- cubic TiAuIn (F-43m), +3% biaxial strain in the (001) plane, other dimensions held: WC theoretical E_g (direct) 0.560 eV